Relaxed structures from a DFT study of interstitial Zn near the interface of amorphous SiO2 on amorphous InGaZnO4 (model 2)

They can include metastable forms and reference structures, such as a clean host or a free molecule. Learned potentials proposed many of the starting structures, and made any amorphous part.

A periodic cell (Ga20In20O150Si35Zn21, charge +2), relaxed in r2SCAN:
246
Lattice="11 0 0 0 11 0 0 0 26.7144" pbc="T T T"
In 10.987 9.046 0.03
In 8.419 5.834 0.1
O 3.509 9.074 0.125
Zn 9.021 1.179 0.229
O 6.989 1.494 0.182
Zn 10.738 3.53 0.594
O 7.232 3.999 0.558
O 6.704 6.941 0.734
Zn 5.877 0.192 0.929
O 6.781 9.507 0.904
O 9.738 10.555 0.978
Ga 2.536 10.53 1.079
Zn 2.669 7.584 1.223
O 9.721 7.804 1.257
Zn 2.36 2.558 1.718
O 3.951 6.26 1.7
O 4.222 0.063 1.773
O 9.568 2.434 1.815
O 1.443 9.185 1.809
O 1.032 4.098 2.004
O 1.616 0.855 2.148
O 9.088 5.35 2.108
In 8.486 9.235 2.232
Zn 10.718 6.578 2.325
Zn 10.569 0.724 2.425
In 7.9 3.468 2.57
In 5.727 6.671 2.579
O 3.475 3.313 3.043
O 1.476 6.848 2.972
In 2.825 5.255 3.173
O 6.617 2.032 3.365
Ga 4.567 10.28 3.435
O 7.464 7.664 3.453
O 8.952 10.811 3.527
Ga 1.633 8.612 3.623
In 0.044 3.594 3.749
O 6.761 5.093 3.659
O 3.538 8.773 3.72
Ga 8.498 6.019 3.831
O 6.36 10.204 3.775
Zn 4.836 2.409 4.016
Zn 1.929 0.831 4.213
O 0.176 1.641 4.273
Ga 7.39 0.674 4.371
O 9.158 4.097 4.411
O 4.446 6.267 4.428
O 10.052 6.795 4.441
O 3.863 0.641 4.467
O 0.925 10.019 4.628
Zn 10.102 0.104 5.136
O 1.524 4.642 5.091
Zn 6.881 8.699 5.107
Ga 5.742 5.168 5.334
Ga 3.728 7.73 5.442
O 8.619 1.335 5.633
O 4.595 3.649 5.626
O 1.803 7.793 5.573
O 5.022 9.029 5.993
Ga 2.774 3.598 6.085
In 0.272 6.339 6.067
O 8.3 9.572 6.118
O 6.671 6.777 6.17
O 6.148 0.995 6.259
O 2.4 1.78 6.295
In 9.014 3.246 6.373
O 7.048 4.263 6.434
In 4.279 0.11 6.487
Ga 1.107 9.476 6.464
O 10.973 10.948 6.945
O 3.983 6.681 7.039
O 9.578 5.333 7.136
Zn 7.821 0.395 7.249
Zn 6.114 2.718 7.252
Ga 7.756 5.821 7.329
O 2.686 9.925 7.285
Ga 0.902 1.462 7.378
O 10.862 2.974 7.381
Zn 5.548 7.779 7.497
O 10.906 8.327 7.513
Ga 9.107 8.878 7.562
O 2.775 4.073 7.868
O 8.024 2.293 8.108
O 1.109 6.133 8.224
Ga 2.991 5.88 8.312
O 8.309 7.444 8.443
Zn 0.042 4.503 8.507
O 4.433 0.64 8.609
O 8.405 10.165 8.774
Zn 3.341 2.486 8.861
O 5.399 3.062 9.034
O 1.653 1.437 9.078
O 7.151 5.329 9.086
O 5.418 8.696 9.12
In 3.563 9.76 9.164
Ga 0.711 7.812 9.263
O 2.622 7.826 9.622
Ga 8.601 2.723 9.761
O 4.118 5.701 9.817
Ga 8.726 6.172 9.81
Ga 5.647 4.648 9.918
Zn 9.909 10.604 9.951
O 9.496 4.416 10.063
O 0.512 9.539 10.108
O 9.941 1.537 10.191
In 7.148 8.958 10.199
O 10.489 6.929 10.435
In 5.248 1.346 10.464
Ga 0.673 2.083 10.46
O 1.096 3.919 10.647
O 3.669 2.678 10.914
Ga 3.765 7.155 11.048
O 7.376 2.174 11.088
O 3.547 10.685 11.075
O 7.987 7.12 11.224
O 6.172 10.603 11.297
Zn 10.802 5.11 11.465
O 8.804 9.736 11.483
Ga 2.731 4.048 11.561
O 5.906 4.733 11.775
O 5.37 7.81 11.842
In 1.616 10.216 11.761
O 0.896 1.181 12.022
O 3.039 5.816 12.203
In 7.774 0.443 12.308
In 9.691 7.961 12.32
O 2.799 8.433 12.339
In 4.605 9.649 12.607
Zn 6.888 3.338 12.682
In 6.752 6.375 12.753
O 10.992 6.148 13.062
Zn 1.599 7.173 13.081
O 0.258 9.085 13.263
O 6.104 1.753 13.385
O 2.283 3.724 13.367
O 8.08 4.534 13.661
In 1.137 1.864 13.934
O 10.424 3.259 13.923
O 8.242 7.447 13.868
O 2.072 10.824 13.936
O 8.615 0.358 14.087
In 3.653 5.095 14.149
O 5.208 10.512 14.311
O 5.385 6.198 14.422
Zn 0.658 4.801 14.559
Si 0.921 9.88 14.553
Si 5.402 1.056 14.684
Si 9.122 3.853 14.71
O 3.966 1.818 15.005
O 2.098 6.306 15.1
O 10.915 10.981 15.217
Si 8.116 7.915 15.421
Si 9.296 10.741 15.371
O 3.911 8.12 15.454
O 1.357 8.781 15.639
O 9.117 9.151 15.583
O 1.608 2.946 15.654
O 8.306 2.863 15.671
Si 5.279 7.286 15.671
O 6.542 8.26 15.657
O 9.933 4.909 15.78
O 6.28 1.253 16.042
Si 2.447 7.666 16.016
Si 3.124 2.653 16.105
O 3.965 4.13 16.155
O 8.438 6.816 16.545
Si 7.719 1.691 16.632
O 8.768 0.469 16.692
O 5.111 6.372 16.985
Si 9.391 5.674 17.163
O 3.074 1.98 17.54
Si 4.734 4.876 17.453
O 2.522 7.508 17.595
O 6.057 4.099 17.824
O 8.573 4.664 18.085
O 10.548 6.312 18.082
O 7.659 2.188 18.159
O 0.703 0.833 18.353
Si 7.405 3.7 18.636
Si 1.985 1.804 18.732
O 3.695 4.847 18.653
O 1.398 3.227 19.216
Si 2.571 7.945 19.171
O 9.864 9.805 19.228
O 2.987 9.483 19.399
Si 10.837 0.091 19.537
Si 10.841 6.603 19.683
O 1.126 7.569 19.753
O 2.911 1.107 19.856
O 3.653 7.073 19.967
O 7.3 3.81 20.221
Si 3.794 5.485 20.16
O 9.913 1.179 20.324
O 0.094 5.173 20.416
O 9.671 7.464 20.404
Si 2.572 10.649 20.467
Si 1.232 4.024 20.624
Si 9.279 9.033 20.584
O 0.974 10.567 20.575
O 5.237 5.274 20.772
O 7.691 9.092 20.946
O 2.615 4.791 20.999
Si 6.439 4.449 21.441
Si 9.386 0.632 21.773
O 0.968 2.905 21.758
O 9.83 10.023 21.801
O 7.765 0.58 21.871
O 3.213 10.566 21.914
Si 7.232 10.055 22.206
O 5.784 3.251 22.288
O 7.311 5.468 22.296
O 5.643 9.911 22.303
O 10.037 1.552 22.922
Si 4.385 10.627 23.006
Si 0.459 2.298 23.167
O 9.612 5.022 23.405
O 8.778 7.433 23.353
O 4.86 1.099 23.463
Si 8.247 5.904 23.538
Si 5.267 2.637 23.666
O 7.848 9.779 23.689
O 1.378 1.248 24.019
O 3.913 3.373 24.223
O 0.47 3.509 24.22
O 0.934 6.032 24.289
O 3.822 9.879 24.311
Si 8.857 8.698 24.364
Si 10.77 4.92 24.5
O 6.433 2.864 24.782
O 3.225 7.326 24.828
O 10.306 9.184 24.811
O 7.56 5.668 24.951
Si 2.042 6.382 25.412
O 5.574 8.372 25.436
Si 3.984 8.666 25.351
Si 1.191 1.283 25.645
Si 3.44 3.54 25.754
O 8.15 8.235 25.782
O 2.715 4.966 25.962
O 10.233 4.93 26.054
O 10.771 1.851 26.188
O 2.365 2.365 26.279
O 1.51 10.82 26.252
Si 6.357 2.952 26.402
Si 6.726 8.284 26.533
O 1.29 7.17 26.61
O 4.744 3.204 26.71

A periodic cell (Ga20In20O150Si35Zn21, charge +2), relaxed in HSE06:
246
Lattice="11 0 0 0 11 0 0 0 26.7144" pbc="T T T"
In 8.378 5.707 0.042
In 0.022 9.037 0.033
O 3.551 9.074 0.104
Zn 9.022 1.146 0.189
O 6.969 1.421 0.153
O 7.232 3.919 0.538
Zn 10.734 3.501 0.597
O 6.747 6.881 0.722
Zn 5.876 0.088 0.884
O 6.832 9.439 0.903
O 9.767 10.546 0.956
Ga 2.564 10.534 1.075
Zn 2.717 7.591 1.211
O 9.813 7.838 1.305
Zn 2.358 2.588 1.717
O 4.005 6.283 1.722
O 4.247 0.027 1.783
O 9.532 2.396 1.756
O 1.495 9.183 1.802
O 1.001 4.096 2.02
O 1.648 0.866 2.134
O 9.078 5.339 2.058
In 8.549 9.218 2.217
Zn 10.773 6.524 2.279
Zn 10.589 0.744 2.388
In 7.929 3.455 2.566
In 5.78 6.672 2.578
O 3.481 3.341 3.038
O 1.523 6.842 2.969
In 2.887 5.285 3.192
O 6.636 2.052 3.377
O 7.495 7.666 3.445
Ga 4.578 10.289 3.463
O 8.978 10.798 3.505
Ga 1.657 8.609 3.615
O 6.793 5.101 3.658
O 3.551 8.786 3.745
In 0.105 3.614 3.809
Ga 8.53 6.016 3.785
O 6.37 10.214 3.792
Zn 4.842 2.42 4.02
Zn 1.937 0.816 4.194
O 0.19 1.647 4.24
Ga 7.436 0.668 4.304
O 9.184 4.067 4.374
O 4.475 6.287 4.437
O 10.095 6.739 4.402
O 3.872 0.651 4.484
O 0.945 10.012 4.62
Zn 10.121 0.123 5.126
O 1.551 4.658 5.11
Zn 6.895 8.705 5.111
Ga 5.771 5.179 5.329
Ga 3.741 7.745 5.453
O 8.601 1.323 5.613
O 4.608 3.683 5.609
O 1.808 7.802 5.576
O 5.032 9.044 6.001
Ga 2.806 3.618 6.104
In 0.292 6.356 6.051
O 8.315 9.57 6.127
O 6.669 6.774 6.177
O 6.12 1.016 6.335
O 2.411 1.809 6.305
In 8.997 3.235 6.341
O 7.067 4.265 6.436
In 4.277 0.13 6.512
Ga 1.129 9.493 6.462
O 0.006 10.972 6.922
O 9.585 5.346 7.076
O 3.963 6.718 7.058
Zn 7.803 0.385 7.232
Zn 6.134 2.734 7.294
O 10.852 2.991 7.326
Ga 7.772 5.827 7.32
O 2.703 9.935 7.298
Ga 0.908 1.495 7.373
Zn 5.545 7.788 7.502
O 10.924 8.358 7.524
Ga 9.121 8.883 7.569
O 2.811 4.098 7.878
O 8.047 2.3 8.109
O 1.096 6.139 8.229
Ga 2.982 5.903 8.329
Zn 10.967 4.535 8.445
O 8.335 7.434 8.417
O 4.402 0.659 8.65
O 8.413 10.158 8.781
Zn 3.329 2.514 8.901
O 1.63 1.492 9.08
O 5.407 3.079 9.073
O 7.133 5.361 9.073
O 5.438 8.734 9.116
In 3.575 9.76 9.177
Ga 0.701 7.829 9.271
O 2.605 7.837 9.64
Ga 8.598 2.722 9.77
O 4.121 5.736 9.826
Ga 8.691 6.199 9.816
Ga 5.643 4.679 9.927
O 9.482 4.438 10.024
Zn 9.895 10.62 9.981
O 0.489 9.541 10.144
O 9.943 1.553 10.206
In 7.143 9.008 10.201
O 10.459 6.954 10.435
In 5.247 1.366 10.469
Ga 0.667 2.09 10.488
O 1.097 3.907 10.716
O 3.688 2.699 10.964
O 7.387 2.167 11.107
Ga 3.728 7.146 11.079
O 3.519 10.663 11.084
O 7.956 7.16 11.221
O 6.151 10.627 11.302
Zn 10.803 5.15 11.406
O 8.776 9.759 11.502
Ga 2.708 4.022 11.642
O 5.959 4.754 11.769
In 1.603 10.208 11.779
O 5.332 7.821 11.852
O 0.907 1.177 12.04
O 3.048 5.791 12.242
In 9.655 7.978 12.324
In 7.735 0.445 12.352
O 2.78 8.425 12.351
In 4.583 9.652 12.599
Zn 6.894 3.346 12.697
In 6.703 6.416 12.748
O 10.968 6.156 13.033
Zn 1.577 7.188 13.12
O 0.242 9.044 13.286
O 6.14 1.742 13.42
O 2.232 3.746 13.449
O 8.072 4.48 13.736
O 10.409 3.208 13.946
O 8.214 7.428 13.87
O 2.032 10.803 13.946
In 1.105 1.832 13.965
O 8.534 0.214 14.133
In 3.61 5.106 14.218
O 5.213 10.493 14.291
O 5.355 6.194 14.43
Zn 0.583 4.819 14.461
Si 0.891 9.858 14.568
Si 5.426 1.022 14.699
Si 9.116 3.786 14.754
O 4.003 1.791 15.02
O 2.072 6.332 15.098
O 10.867 10.94 15.218
Si 8.107 7.853 15.439
Si 9.262 10.655 15.409
O 3.91 8.115 15.49
O 9.132 9.062 15.633
O 1.613 2.783 15.704
O 8.345 2.765 15.712
Si 5.267 7.263 15.694
O 6.542 8.216 15.694
O 1.357 8.789 15.667
O 9.946 4.846 15.801
Si 2.44 7.67 16.031
O 6.289 1.186 16.066
Si 3.137 2.58 16.128
O 3.924 4.097 16.177
O 8.419 6.726 16.534
O 8.746 0.375 16.738
Si 7.721 1.613 16.666
O 5.081 6.331 16.988
Si 9.393 5.617 17.172
Si 4.738 4.828 17.453
O 3.144 1.942 17.58
O 2.506 7.473 17.601
O 6.087 4.061 17.744
O 8.594 4.597 18.094
O 10.533 6.284 18.086
O 7.644 2.131 18.184
O 0.754 0.801 18.375
Si 7.396 3.656 18.613
O 3.764 4.79 18.701
Si 2.036 1.769 18.753
O 1.449 3.193 19.229
Si 2.571 7.915 19.17
O 9.908 9.779 19.231
O 2.986 9.452 19.384
Si 10.877 0.063 19.548
Si 10.848 6.569 19.681
O 1.134 7.528 19.756
O 2.948 1.067 19.885
O 3.662 7.051 19.953
O 7.24 3.796 20.185
Si 3.812 5.473 20.185
O 9.944 1.148 20.323
O 0.105 5.135 20.399
O 9.69 7.44 20.405
Si 2.598 10.605 20.472
Si 1.253 4.002 20.623
Si 9.312 9.01 20.578
O 1.002 10.54 20.595
O 5.232 5.304 20.852
O 7.726 9.075 20.935
O 2.618 4.79 21.007
Si 6.448 4.444 21.437
Si 9.42 0.605 21.771
O 0.988 2.891 21.759
O 9.857 9.997 21.797
O 7.803 0.552 21.879
O 3.249 10.478 21.907
O 7.383 5.444 22.241
Si 7.279 10.026 22.204
O 5.818 3.246 22.292
O 5.692 9.886 22.296
O 10.067 1.529 22.915
Si 4.426 10.591 22.985
Si 0.483 2.281 23.164
O 8.819 7.402 23.345
O 4.865 1.081 23.404
O 9.652 5.002 23.396
Si 8.285 5.876 23.503
Si 5.279 2.608 23.646
O 7.888 9.738 23.686
O 1.402 1.234 24.014
O 3.93 3.343 24.206
O 0.494 3.489 24.217
O 0.965 6.008 24.296
O 3.896 9.86 24.308
Si 8.897 8.658 24.362
Si 10.8 4.901 24.497
O 6.437 2.803 24.772
O 3.255 7.318 24.81
O 10.336 9.147 24.82
O 7.56 5.622 24.89
Si 4.028 8.643 25.342
Si 2.081 6.37 25.403
O 5.611 8.324 25.447
Si 1.211 1.277 25.638
Si 3.459 3.521 25.733
O 8.192 8.172 25.771
O 2.769 4.96 25.945
O 10.24 4.907 26.041
O 10.791 1.833 26.172
O 1.546 10.822 26.248
O 2.37 2.373 26.268
Si 6.35 2.877 26.387
Si 6.775 8.224 26.527
O 1.339 7.155 26.604
O 4.75 3.162 26.692

A periodic cell (Ga20In20O150Si35Zn21, charge +2), relaxed in HSE06:
246
Lattice="11 0 0 0 11 0 0 0 26.7144" pbc="T T T"
O 4.77 3.175 0.003
In 0.034 9.046 0.011
In 8.432 5.778 0.075
O 3.55 9.06 0.084
Zn 9.054 1.171 0.202
O 7.012 1.47 0.183
Zn 10.777 3.522 0.582
O 7.248 3.974 0.574
O 6.74 6.908 0.722
Zn 5.906 0.132 0.873
O 6.834 9.468 0.888
O 9.788 10.556 0.952
Ga 2.584 10.52 1.065
Zn 2.723 7.578 1.19
O 9.803 7.837 1.265
Zn 2.398 2.564 1.716
O 4.011 6.275 1.724
O 4.271 0.02 1.759
O 9.588 2.43 1.779
O 1.512 9.17 1.794
O 1.06 4.09 2.001
O 1.681 0.849 2.134
O 9.124 5.359 2.068
In 8.549 9.234 2.196
Zn 10.781 6.579 2.296
Zn 10.623 0.734 2.383
In 7.955 3.469 2.562
In 5.785 6.677 2.576
O 1.535 6.845 2.974
O 3.49 3.318 3.068
In 2.882 5.267 3.166
O 6.668 2.051 3.352
O 7.514 7.672 3.42
Ga 4.609 10.272 3.431
O 8.983 10.806 3.486
O 6.815 5.111 3.647
Ga 1.711 8.609 3.606
In 0.099 3.586 3.747
O 3.6 8.764 3.735
Ga 8.553 6.033 3.784
O 6.396 10.211 3.786
Zn 4.882 2.401 4.001
Zn 1.974 0.832 4.206
O 0.205 1.633 4.217
Ga 7.446 0.679 4.318
O 9.21 4.105 4.367
O 10.109 6.786 4.402
O 3.92 0.629 4.471
O 4.473 6.262 4.459
O 0.993 10.008 4.604
Zn 10.123 0.1 5.093
O 1.574 4.658 5.054
Zn 6.943 8.707 5.095
Ga 5.807 5.18 5.313
Ga 3.776 7.718 5.48
O 8.651 1.37 5.58
O 4.673 3.657 5.597
O 1.856 7.798 5.588
Ga 2.843 3.606 6.011
In 0.346 6.324 5.998
O 5.065 9.021 5.998
O 6.699 6.811 6.125
O 8.378 9.602 6.074
O 2.391 1.819 6.202
O 6.187 1.025 6.262
In 9.023 3.279 6.33
O 7.106 4.317 6.444
Ga 1.176 9.519 6.438
In 4.375 0.069 6.469
O 0.015 10.985 6.878
O 9.603 5.4 7.058
O 4.015 6.718 7.143
Zn 7.873 0.454 7.205
Zn 6.163 2.756 7.235
Ga 0.887 1.538 7.281
O 10.89 3.07 7.276
Ga 7.801 5.904 7.294
O 2.744 9.955 7.286
Zn 5.611 7.787 7.52
O 10.976 8.427 7.534
Ga 9.167 8.94 7.537
O 2.899 4.048 7.793
O 8.092 2.33 8.094
O 1.143 6.132 8.166
Ga 2.996 5.812 8.319
O 8.342 7.516 8.37
Zn 10.904 4.589 8.46
O 4.484 0.704 8.573
Zn 3.335 2.407 8.736
O 8.463 10.239 8.726
O 1.623 1.426 8.968
O 6.975 5.625 9.04
O 5.624 3.151 9.056
O 5.474 8.856 9.051
Ga 0.705 7.827 9.193
In 3.602 9.823 9.167
O 2.546 7.931 9.672
Ga 8.583 2.774 9.783
Ga 8.566 6.302 9.839
Ga 5.633 4.738 9.931
O 9.358 4.531 10.018
O 3.905 5.568 10.014
Zn 9.888 10.809 9.951
O 10.024 1.698 10.105
In 7.14 9.201 10.145
O 10.411 6.936 10.222
In 5.333 1.485 10.394
Ga 0.774 2.175 10.383
O 0.241 9.422 10.41
O 1.128 4.014 10.558
O 3.681 2.713 10.662
O 3.414 10.692 11.038
O 7.426 2.188 11.159
Ga 3.411 7.246 11.222
Ga 2.878 4.212 11.337
Zn 10.894 5.277 11.271
O 7.93 7.375 11.262
O 6.087 10.722 11.303
O 8.717 10.004 11.438
O 6.108 4.842 11.753
O 5.112 7.886 11.767
O 1.006 1.298 11.929
In 9.858 8.307 11.886
In 1.53 10.311 11.872
O 2.61 5.925 12.256
In 7.64 0.482 12.517
O 2.645 8.565 12.485
In 4.492 9.75 12.555
Zn 6.971 3.423 12.735
In 6.439 6.632 12.718
O 10.685 6.459 12.807
O 2.868 3.511 13.041
Zn 1.399 7.321 13.374
O 0.15 9.154 13.387
O 6.217 1.824 13.532
In 1.461 2.123 13.791
O 8.412 4.099 13.86
Zn 9.472 5.732 14.041
O 1.79 0.033 14.054
O 8.01 7.015 14.109
O 10.519 2.63 14.164
O 5.235 10.523 14.219
In 3.166 5.035 14.344
O 8.201 10.719 14.259
O 5.029 6.263 14.384
Si 5.406 1.032 14.718
Si 0.704 10.031 14.69
O 3.939 1.701 14.98
Si 9.368 3.327 14.966
O 1.993 6.581 15.135
O 2.022 3.421 15.433
O 10.545 10.835 15.437
O 3.873 8.3 15.644
Si 9.007 10.359 15.571
Si 5.084 7.248 15.711
Si 7.953 7.592 15.654
O 1.335 9.005 15.748
O 9.946 4.691 15.83
O 6.441 8.094 15.82
O 9.038 8.747 15.803
O 8.464 2.449 15.937
O 6.149 1.212 16.145
Si 3.284 2.677 16.089
Si 2.381 7.857 16.103
O 4.353 3.922 16.246
O 8.31 6.422 16.702
Si 7.59 1.417 16.833
O 8.374 0.019 16.899
O 4.917 6.317 17.006
Si 9.446 5.402 17.265
O 2.85 1.873 17.374
Si 4.911 4.796 17.513
O 2.388 7.567 17.661
O 6.379 4.347 17.892
O 10.525 6.223 18.136
O 8.893 4.249 18.22
O 7.453 2.023 18.314
O 0.622 0.749 18.357
Si 1.91 1.72 18.668
Si 7.519 3.576 18.736
O 3.891 4.588 18.72
O 1.366 3.143 19.195
Si 2.548 7.864 19.244
O 9.883 9.704 19.276
Si 10.822 0.009 19.571
O 3.018 9.368 19.558
O 2.912 1.022 19.722
Si 10.838 6.514 19.733
O 3.652 6.908 19.89
O 1.122 7.471 19.864
Si 3.836 5.342 20.166
O 9.885 1.093 20.342
O 7.359 3.761 20.304
O 9.662 7.375 20.449
O 0.095 5.08 20.452
Si 2.587 10.632 20.478
Si 1.231 3.929 20.609
Si 9.284 8.945 20.622
O 0.99 10.554 20.605
O 5.241 5.222 20.882
O 2.625 4.671 20.973
O 7.696 9.024 20.969
Si 6.471 4.405 21.491
O 0.975 2.805 21.739
Si 9.388 0.556 21.798
O 9.833 9.949 21.83
O 7.772 0.514 21.896
O 3.243 10.707 21.921
Si 7.232 9.995 22.213
O 5.849 3.179 22.321
O 7.333 5.449 22.32
O 5.64 9.88 22.28
O 10.051 1.48 22.936
Si 4.412 10.62 23.005
Si 0.468 2.238 23.159
O 9.642 5.002 23.399
O 8.828 7.404 23.36
Si 8.284 5.883 23.539
O 4.943 1.041 23.553
Si 5.323 2.591 23.698
O 7.833 9.716 23.701
O 1.401 1.214 24.021
O 3.961 3.331 24.224
O 0.479 3.468 24.188
O 0.982 5.982 24.278
O 3.831 9.813 24.262
Si 8.884 8.67 24.363
Si 10.805 4.886 24.482
O 6.479 2.857 24.808
O 3.278 7.278 24.814
O 10.319 9.181 24.812
O 7.59 5.644 24.944
Si 4.023 8.628 25.321
Si 2.087 6.347 25.395
O 5.615 8.352 25.427
Si 1.227 1.269 25.641
Si 3.48 3.511 25.746
O 8.194 8.187 25.781
O 2.764 4.938 25.954
O 10.264 4.909 26.032
O 10.817 1.841 26.184
O 2.401 2.348 26.269
O 1.547 10.809 26.25
Si 6.382 2.925 26.421
Si 6.767 8.245 26.519
O 1.342 7.149 26.585

A periodic cell (Ga20In20O150Si35Zn21, charge +1, net moment 1 μB), relaxed in HSE06:
246
Lattice="11 0 0 0 11 0 0 0 26.7144" pbc="T T T"
In 8.377 5.683 0.029
In 0.04 9.042 0.061
O 3.57 9.08 0.107
Zn 9.042 1.144 0.195
O 6.985 1.398 0.158
O 7.248 3.895 0.524
Zn 10.745 3.502 0.604
O 6.742 6.858 0.71
Zn 5.903 0.072 0.912
O 6.862 9.424 0.906
O 9.786 10.554 0.974
Ga 2.581 10.544 1.083
Zn 2.732 7.596 1.218
O 9.834 7.859 1.34
O 9.538 2.397 1.746
Zn 2.365 2.591 1.724
O 4.018 6.281 1.715
O 4.265 0.026 1.79
O 1.511 9.189 1.8
O 1.008 4.094 2.025
O 9.081 5.338 2.045
O 1.667 0.87 2.14
In 8.563 9.231 2.248
Zn 10.777 6.522 2.297
Zn 10.596 0.756 2.409
In 7.94 3.444 2.574
In 5.791 6.667 2.58
O 3.509 3.352 3.016
O 1.539 6.847 2.951
In 2.899 5.289 3.194
O 6.645 2.048 3.387
O 7.509 7.659 3.443
Ga 4.591 10.285 3.472
O 8.97 10.82 3.521
Ga 1.664 8.608 3.618
O 6.803 5.095 3.652
O 3.561 8.782 3.73
In 0.119 3.626 3.827
Ga 8.541 6.005 3.785
O 6.386 10.213 3.784
Zn 4.849 2.423 4.018
Zn 1.947 0.825 4.222
O 0.191 1.65 4.226
Ga 7.417 0.678 4.368
O 9.189 4.066 4.371
O 4.492 6.289 4.423
O 10.114 6.717 4.399
O 3.891 0.649 4.489
O 0.954 10.017 4.611
Zn 10.117 0.119 5.131
O 1.573 4.668 5.093
Zn 6.915 8.702 5.115
Ga 5.783 5.182 5.331
Ga 3.751 7.748 5.44
O 8.627 1.344 5.638
O 4.615 3.685 5.6
O 1.816 7.803 5.56
O 5.046 9.046 5.978
Ga 2.812 3.622 6.095
In 0.288 6.365 6.086
O 8.34 9.577 6.113
O 6.684 6.781 6.166
O 6.159 1.01 6.298
O 2.395 1.818 6.259
In 9.017 3.257 6.367
O 7.075 4.272 6.429
In 4.316 0.113 6.513
Ga 1.136 9.494 6.457
O 0.014 10.973 6.908
O 3.98 6.716 7.026
O 9.598 5.339 7.084
Zn 7.838 0.408 7.268
Zn 6.153 2.735 7.295
O 10.878 3.01 7.326
Ga 7.791 5.842 7.319
O 2.718 9.938 7.278
Ga 0.911 1.498 7.356
Zn 5.553 7.79 7.499
O 10.926 8.352 7.499
Ga 9.121 8.892 7.577
O 2.824 4.103 7.863
O 8.042 2.316 8.121
O 1.111 6.14 8.204
Ga 2.996 5.914 8.307
O 8.349 7.435 8.407
Zn 0.024 4.507 8.527
O 4.416 0.678 8.63
O 8.399 10.158 8.781
Zn 3.331 2.518 8.89
O 1.643 1.469 9.05
O 5.42 3.091 9.067
O 7.149 5.378 9.052
O 5.449 8.798 9.066
In 3.563 9.785 9.177
Ga 0.693 7.826 9.27
O 2.602 7.856 9.609
Ga 8.574 2.732 9.801
O 4.171 5.788 9.761
Ga 8.698 6.208 9.828
Ga 5.66 4.703 9.908
Zn 9.859 10.605 10.021
O 9.451 4.436 10.056
O 0.469 9.538 10.116
O 9.925 1.544 10.158
In 7.103 9.012 10.246
Ga 0.651 2.056 10.447
O 10.463 6.933 10.414
In 5.244 1.391 10.476
O 1.038 3.905 10.575
O 3.657 2.714 10.924
Ga 3.714 7.153 11.049
O 7.369 2.173 11.135
O 3.483 10.668 11.078
O 7.968 7.17 11.238
O 6.118 10.651 11.318
Zn 10.785 5.125 11.45
O 8.739 9.762 11.518
Ga 2.626 4.019 11.583
O 6.003 4.803 11.728
O 5.33 7.861 11.782
In 1.566 10.175 11.782
O 0.867 1.146 11.997
O 2.966 5.789 12.123
In 7.703 0.448 12.398
In 9.658 7.962 12.37
O 2.76 8.418 12.357
In 4.541 9.652 12.604
Zn 6.824 3.385 12.737
In 6.697 6.459 12.771
O 10.938 6.176 13.04
Zn 1.655 7.061 13.136
O 2.029 3.729 13.319
O 0.188 9.121 13.252
O 6.136 1.745 13.44
O 8.046 4.51 13.753
In 1.077 1.849 13.919
O 10.353 3.179 13.935
O 8.178 7.504 13.917
O 1.992 10.828 13.958
In 3.833 4.877 14.062
O 8.494 0.142 14.175
O 5.174 10.512 14.287
O 5.38 6.376 14.413
Zn 0.669 4.763 14.512
Si 0.856 9.861 14.564
Si 5.391 1.038 14.711
Si 9.099 3.799 14.752
O 3.974 1.819 15.023
O 2.152 6.287 15.037
O 10.844 10.921 15.27
Si 8.072 7.872 15.502
O 3.881 8.206 15.543
Si 9.243 10.639 15.466
O 1.312 8.726 15.599
O 8.317 2.788 15.723
O 1.594 2.857 15.659
Si 5.233 7.34 15.721
O 9.959 4.841 15.799
O 6.531 8.272 15.833
O 9.119 9.055 15.751
Si 2.424 7.628 15.978
O 6.259 1.191 16.076
Si 3.099 2.604 16.137
O 3.864 4.079 16.307
O 8.389 6.687 16.543
Si 7.688 1.636 16.673
O 8.723 0.407 16.77
O 4.976 6.371 16.988
Si 9.405 5.61 17.165
O 3.058 1.844 17.534
O 6.202 4.18 17.55
Si 4.765 4.846 17.453
O 2.41 7.431 17.563
O 8.677 4.575 18.14
O 10.533 6.313 18.075
O 7.585 2.164 18.193
O 0.7 0.79 18.396
Si 7.381 3.714 18.554
Si 2.002 1.737 18.744
O 3.996 4.694 18.836
Si 2.54 7.885 19.116
O 1.462 3.183 19.215
O 2.946 9.427 19.342
O 9.876 9.762 19.259
Si 10.847 0.043 19.569
Si 10.837 6.556 19.672
O 1.133 7.499 19.781
O 2.917 1.038 19.879
O 3.663 7.037 19.874
O 7.053 3.922 20.093
Si 3.833 5.488 20.243
O 9.925 1.127 20.358
O 0.073 5.108 20.373
O 9.686 7.421 20.422
Si 2.579 10.566 20.448
Si 1.241 3.998 20.602
Si 9.304 8.986 20.607
O 0.984 10.51 20.602
O 2.58 4.818 20.989
O 7.722 9.049 20.975
O 5.147 5.418 21.127
Si 6.413 4.495 21.457
O 0.982 2.884 21.746
Si 9.419 0.584 21.808
O 9.853 9.975 21.829
O 7.804 0.53 21.931
O 3.256 10.424 21.875
O 7.46 5.424 22.208
Si 7.281 10.002 22.243
O 5.872 3.236 22.293
O 5.696 9.863 22.326
O 10.08 1.519 22.938
Si 4.413 10.578 22.97
Si 0.499 2.277 23.16
O 4.836 1.083 23.352
O 9.699 4.991 23.39
O 8.86 7.387 23.356
Si 8.327 5.856 23.49
Si 5.294 2.593 23.629
O 7.889 9.706 23.724
O 1.42 1.228 24.007
O 3.957 3.345 24.199
O 0.534 3.485 24.215
O 0.998 6.006 24.298
O 3.889 9.868 24.308
Si 8.918 8.635 24.384
Si 10.837 4.895 24.499
O 6.446 2.748 24.766
O 3.286 7.32 24.817
O 10.347 9.144 24.848
O 7.582 5.584 24.864
Si 4.046 8.654 25.346
Si 2.111 6.372 25.408
O 5.635 8.348 25.447
Si 1.229 1.279 25.633
Si 3.482 3.517 25.727
O 8.213 8.121 25.784
O 2.799 4.959 25.942
O 10.261 4.904 26.035
O 10.807 1.835 26.164
O 2.387 2.374 26.258
O 1.565 10.827 26.25
Si 6.365 2.848 26.382
Si 6.791 8.211 26.533
O 1.363 7.156 26.603
O 4.769 3.148 26.684
